Au$_{6}$Zr$_{2}$Sc (space group C2/m) was studied in r²SCAN, where its lightness (L*) equals 76, its redness (a*) equals -1, its b* value equals 4 and its C* (CIELAB color) equals 4.
Within r²SCAN, NiNbTaP (space group P2$_{1}$/m) is found to have a lightness (L*) of 77, a redness (a*) of 1, a b* value of 2 and a C* (CIELAB color) of 2.